Calculated properties

PBEsol+SOC predicts that Pt2RhTi3 [P4/mmm] (remark: doubtful: it includes the strain energy of another functional's geometry) has an enthalpy of formation of -0.8 eV/atom. r2SCAN+D3(BJ) predicts that Al4Zr5Hf3 [Cm] has an enthalpy of formation of -0.2 eV/atom. HSE predicts that NbTaTi2C4 [P4mm] has an enthalpy of formation of -0.9 eV/atom. MACE-MPA-0 (machine-learned potential) gives VTi3CN [Imm2] an enthalpy of formation of -0.9 eV/atom. LDA predicts that InAu2Al [P4/mmm] has an enthalpy of formation of -0.2 eV/atom. AM05 gives LaBaSi2Ge2 [P-3m1] (remark: doubtful: it includes the strain energy of another functional's geometry) an enthalpy of formation of -0.6 eV/atom. r²SCAN predicts that In2ScLuN4 [Cmmm] has an enthalpy of formation of -1.0 eV/atom. r²SCAN gives Ta2SrK2O7 [I4/mmm] an enthalpy of formation of -3.0 eV/atom. SevenNet-l3i5 (machine-learned potential) gives GaCuNi [Amm2] an enthalpy of formation of -0.2 eV/atom. BLYP gives HfK2H6 [P-62m] an enthalpy of formation of -0.4 eV/atom. PET-MAD-S 1.6 (machine-learned potential) predicts that Li2ThGeSe3S [Pm] has an enthalpy of formation of -1.4 eV/atom. MACE-MPA-0 (machine-learned potential) gives Au2K2RbCsSb2 [Pm] an enthalpy of formation of -0.5 eV/atom. PBEsol+D3(BJ) predicts that Ga2InAl2As5 [Cm] has an enthalpy of formation of -0.3 eV/atom. HSE predicts that Ga5Al3N7As [P3m1] (remark: doubtful: it includes the strain energy of another functional's geometry) has an enthalpy of formation of -0.7 eV/atom. r²SCAN predicts that PbLiSeI [R3m] has an enthalpy of formation of -1.1 eV/atom. r²SCAN predicts that MgGa2Se4 (magnesium gallium selenide) [P-42m] has an enthalpy of formation of -0.9 eV/atom.